{"formula": "NaGaSnO4", "sg": "Pnma", "xc": "r²SCAN", "shear modulus [GPa]": 73, "Young's modulus [GPa]": 187}
{"formula": "ZrTe", "sg": "P4/nmm", "xc": "r2SCAN+D4", "shear modulus [GPa]": 35, "Young's modulus [GPa]": 86}
{"formula": "Ca3(BO3)2", "sg": "R-3c", "xc": "r²SCAN", "shear modulus [GPa]": 39, "Young's modulus [GPa]": 102}
{"formula": "Al2MoN4", "sg": "I-42d", "xc": "r²SCAN", "shear modulus [GPa]": 78, "Young's modulus [GPa]": 206}
{"formula": "AgNiAuO4", "sg": "P2/m", "xc": "r²SCAN", "shear modulus [GPa]": 35, "Young's modulus [GPa]": 89}
{"formula": "AgBiSnSe3", "sg": "P3m1", "xc": "r2SCAN+rVV10", "shear modulus [GPa]": 18, "Young's modulus [GPa]": 48}
{"formula": "MgZn2N2", "sg": "P-3m1", "xc": "r²SCAN", "shear modulus [GPa]": 66, "Young's modulus [GPa]": 172}
{"formula": "chalcopyrite-type AgFeS2", "xc": "r²SCAN", "shear modulus [GPa]": 16, "Young's modulus [GPa]": 45}
{"formula": "CdSb2", "sg": "P41212", "xc": "r2SCAN+rVV10", "shear modulus [GPa]": 16, "Young's modulus [GPa]": 43}
{"formula": "CaCoO3", "sg": "Pnma", "xc": "r²SCAN", "shear modulus [GPa]": 91, "Young's modulus [GPa]": 236}
{"formula": "AlB2", "sg": "P6/mmm", "xc": "r²SCAN", "shear modulus [GPa]": 125, "Young's modulus [GPa]": 309, "measured": "Young's modulus = 500 GPa (single crystal, platelets, tensile, in platelet plane)"}
{"formula": "Mg2Re4Si5", "sg": "Ibam", "xc": "r²SCAN", "shear modulus [GPa]": 79, "Young's modulus [GPa]": 212}
{"formula": "CoPt", "sg": "I41/amd", "xc": "r²SCAN", "shear modulus [GPa]": 88, "Young's modulus [GPa]": 233, "measured": "CoPt (phase not stated): Young's modulus = 196.13 GPa (tempered after quenching, partly ordered)"}
{"formula": "W2Se3S", "sg": "P-6m2", "xc": "r2SCAN+rVV10", "shear modulus [GPa]": 39, "Young's modulus [GPa]": 95}
{"formula": "Ta", "sg": "Im-3m", "xc": "r²SCAN", "shear modulus [GPa]": 66, "Young's modulus [GPa]": 180, "measured": "shear modulus = 68.34 GPa (298 K, average of experimental values), Young's modulus = 185 GPa (annealed)"}
{"formula": "Cu2SeS", "sg": "P-4m2", "xc": "r²SCAN", "shear modulus [GPa]": 15, "Young's modulus [GPa]": 43}
{"formula": "Mg2NiO3", "sg": "P-3m1", "xc": "r2SCAN+U", "shear modulus [GPa]": 126, "Young's modulus [GPa]": 306}
{"formula": "MgHf2N3", "sg": "Immm", "xc": "r²SCAN", "shear modulus [GPa]": 178, "Young's modulus [GPa]": 427}
{"formula": "wolframite-type MnMoO4", "xc": "r2SCAN+U", "shear modulus [GPa]": 40, "Young's modulus [GPa]": 109}
{"formula": "CoCuAl3", "sg": "P4/nmm", "xc": "r²SCAN", "shear modulus [GPa]": 87, "Young's modulus [GPa]": 212}
{"formula": "HfZrOs2", "sg": "Fm-3m", "xc": "r²SCAN", "shear modulus [GPa]": 119, "Young's modulus [GPa]": 305}
{"formula": "GdMnFeO5", "sg": "Pbam", "xc": "r²SCAN", "shear modulus [GPa]": 84, "Young's modulus [GPa]": 218}
{"formula": "Ba2NiO3", "sg": "Immm", "xc": "r2SCAN+U", "shear modulus [GPa]": 39, "Young's modulus [GPa]": 101}
{"formula": "MgTiTaN3", "sg": "P63mc", "xc": "r²SCAN", "shear modulus [GPa]": 185, "Young's modulus [GPa]": 449}
{"formula": "ZrTa2B6", "sg": "P6/mmm", "xc": "r²SCAN", "shear modulus [GPa]": 230, "Young's modulus [GPa]": 545}
{"formula": "LaNiAl2", "sg": "Cmmm", "xc": "PBEsol", "shear modulus [GPa]": 42, "Young's modulus [GPa]": 108}
{"formula": "K2LiCoH6", "sg": "Fm-3m", "xc": "r2SCAN+rVV10", "shear modulus [GPa]": 21, "Young's modulus [GPa]": 52}
{"formula": "Ga4Al2Sb5As", "sg": "P3m1", "xc": "r2SCAN+rVV10", "shear modulus [GPa]": 35, "Young's modulus [GPa]": 88}
{"formula": "La6YCd", "sg": "Fm-3m", "xc": "PBEsol", "shear modulus [GPa]": 21, "Young's modulus [GPa]": 52}
{"formula": "Nb2RhC", "sg": "R-3m", "xc": "PBEsol", "shear modulus [GPa]": 92, "Young's modulus [GPa]": 245}
{"formula": "ZnSb2", "sg": "I41/amd", "xc": "r²SCAN", "shear modulus [GPa]": 26, "Young's modulus [GPa]": 65}
{"formula": "Cu3TiTa3O11", "sg": "R-3c", "xc": "r2SCAN+U", "shear modulus [GPa]": 48, "Young's modulus [GPa]": 134}